| Formula | Symmetry | Theory | Remark | Result |
|---|---|---|---|---|
| FeRh5Al6 | Immm | DFT-r2SCAN | - | modulus of rigidity (G) 126 GPa; Young's modulus E 313 GPa; Poisson's ratio 0.24; crystal density 7.85 g cm⁻³; bulk modulus 202 GPa; universal anisotropy index A^U 0.01 |
| mullite-type Bi₂Ga₂Al₂O₉ | - | DFT-r2SCAN | - | shortest Ga–O distance 1.81 Å; shortest Al–O distance 1.87 Å; shortest Bi–O distance 2.13 Å |
| CdIn2SnBr6 | P4mm | r2SCAN + spin-orbit coupling | - | VB spin splitting 0.00 meV; valence-band spin-splitting strength αv 0.11 eV Å; SOC-induced conduction-band spin splitting 0.00 meV; conduction-band spin-splitting constant α 0.07 eV Å |
| Na2PuHf2Se6 | C2/m | r2SCAN+rVV10 | - | shortest Hf–Se distance 2.69 Å; shortest Pu–Se distance 2.90 Å; shortest Na–Se distance 2.91 Å |
| In₅Ga₄ | C2/m, #12 | DFT-r2SCAN | - | elastic modulus c44 2.4 GPa; elastic modulus c55 4.7 GPa; elastic modulus c66 14.1 GPa; elastic modulus c15 -0.4 GPa; elastic modulus c25 -2.5 GPa; elastic modulus c35 -0.1 GPa |
| delafossite YCuO₂ | R-3m, #166 | r2SCAN shifted to the HSE06 gap | - | direct absorption edge (α = 1 μm⁻¹) 4.01 eV; theoretical absorption onset relative to the band gap 0.10 eV; direct absorption edge (α = 10 μm⁻¹) 4.09 eV; α_direct at λ = 589 nm 0.00 per μm; theoretical maximum power conversion efficiency of a 0.5 μm thick solar cell from direct absorption 0.0 % |
| Ti₂PdPtCu₂Ga₂ | P-4m2, #115 | DFT-r2SCAN | - | Bader partial charge averaged over Ti sites 1.47 e; Bader partial charge averaged over Pd sites -1.16 e; Bader partial charge averaged over Pt sites -1.59 e; Bader partial charge averaged over Cu sites -0.30 e; Bader partial charge averaged over Ga sites 0.21 e |
| Na₂PmErTe₄ | P2/m, #10 | r2SCAN+rVV10 | - | CBM effective mass 0.47 m0 |
| C₁₀H₁₀Cl₂N₂ | P-1, #2 | r2SCAN+rVV10 | - | K/μ 2.16; longitudinal speed of sound 3.47 km s⁻¹; shear sound velocity 1.86 km s⁻¹; average acoustic velocity 2.08 km s⁻¹; TD 281 K; minimal lattice thermal conductivity (k_min) 0.83 W/(m·K) |
| CaIn₄SnS₈ | R3m, #160 | r2SCAN+rVV10 | - | In 5s PDOS per atom integrated over occupied states 0.9; EF-referenced center of mass of the occupied In 5s partial DOS -7.32 eV; In 5p PDOS per atom integrated over occupied states 1.5; Sn 5s PDOS per atom integrated over occupied states 1.8; EF-referenced center of mass of the occupied Sn 5s partial DOS -5.31 eV; Sn 5p PDOS per atom integrated over occupied states 1.7 |
| BaNiAgP | P4/nmm, #129 | DFT-r2SCAN | - | spectral width of the hyperbolic regime 0.00 eV; average imaginary part of the interband relative permittivity (800–2500 nm) 20 |
| LaRhCuZn | R3m | DFT-r2SCAN | - | real part of the relative permittivity at 633 nm -4.3; imaginary part of the dielectric function at 633 nm 21 |
| Y₃AgIn₂ | P-3m1, #164 | DFT-r2SCAN | - | Y 4d PDOS per atom integrated over occupied states 2.0; EF-referenced center of mass of the occupied Y 4d partial DOS -1.95 eV; Ag 4d PDOS per atom integrated over occupied states 9.8; EF-referenced center of mass of the occupied Ag 4d partial DOS -5.00 eV; In 5s PDOS per atom integrated over occupied states 1.2; EF-referenced center of mass of the occupied In 5s partial DOS -5.87 eV |
| NaMnCrCl₆ | P-31c, #163 | r2SCAN+U shifted to the HSE06 gap | - | zero-frequency electronic refractive index 1.81; electronic dielectric constant 3.29; refractive index at 589 nm 1.86; birefringence Δn at long wavelengths 0.032; double refraction for 589 nm light 0.037; reciprocal dispersive power 23 |
| Ta₂Fe₃Sn | P6₃/mmc, #194 | DFT-r2SCAN | - | volume dependence of the magnetic moment, ∂ln m/∂ln V 1.63; bulk modulus 168 GPa |
| Y₄HfIn₅ | P4/mmm, #123 | DFT-r2SCAN | - | ħω_p 3.19 eV; RMS Fermi velocity 4.69 ×10⁵ m/s; interconnect figure of merit ρλ 26.7 ×10⁻¹⁶ Ω m²; minimum unscreened plasma frequency 2.61 eV; max. plasma freq. 3.44 eV; resistivity scaling figure of merit ρλ for the best axis 22.7 ×10⁻¹⁶ Ω m² |
| TaGa₂ | Cmcm, #63 | DFT-r2SCAN | - | theoretical energy gap including spin-orbit interaction 0.00 eV |
| CaPd2Ga3 | P6/mmm | DFT-r2SCAN | - | imaginary part of the interband dielectric function at 0.5 eV 57; imaginary part of the interband dielectric function at 0.75 eV 50; imaginary part of the interband dielectric function at 1 eV 27; imaginary part of the interband dielectric function at 1.25 eV 19; imaginary part of the interband dielectric function at 1.5 eV 12; imaginary part of the interband dielectric function at 2 eV 8.8 |
| Cs₂UAsSe₆ | P-3m1, #164 | r2SCAN+rVV10 | - | V/N 31.2 Å3/atom |
| NbTeSeI2 | C2/m | r2SCAN+rVV10 shifted to the HSE06 gap | - | theoretical absorption onset relative to the band gap 0.37 eV; direct absorption edge (α = 10 μm⁻¹) 2.58 eV; α_direct at λ = 589 nm 5.7 per μm; theoretical maximum power conversion efficiency of a 0.5 μm thick solar cell from direct absorption 21.0 % |
| VMo | Pm-3m, #221 | DFT-r2SCAN | metallic, and in good metals electrons carry most of the heat | electronic thermal conductivity from the Wiedemann–Franz law at room temperature 130 W/(m·K); K/μ 3.62; longitudinal speed of sound 6.18 km s⁻¹; shear sound velocity 2.78 km s⁻¹; average acoustic velocity 3.13 km s⁻¹; TD 384 K; minimal lattice thermal conductivity (k_min) 1.1 W/(m·K) |
| Rb₃CaV₂O₈ | C2/m, #12 | DFT-r2SCAN | - | electron DOS effective mass 10 m0; effective conduction band density of states (300 K) 8.3e+20 per cm³; separation between the lowest conduction band and the next one of the same spin 2.83 eV; effective mass of holes 7.1 m0; valence-band density-of-states effective mass 9.1 m0; VB effective density of states at room temperature 6.9e+20 per cm³ |
| RbLiZnBr4 | P21/m | DFT-HSE06 | - | theoretical electronic band gap 4.75 eV |
| Ca₄AsTe₂Cl | P2/m, #10 | r2SCAN+rVV10 | - | zz component of the As electric-field-gradient tensor in its principal axis system 3.53 ×10²¹ V/m²; ηQ(As) 0.67; As quadrupolar coupling magnitude 26.6 MHz; highest-frequency As NQR line 14.3 MHz; zz component of the Cl electric-field-gradient tensor in its principal axis system 1.68 ×10²¹ V/m²; ηQ(Cl) 0.97 |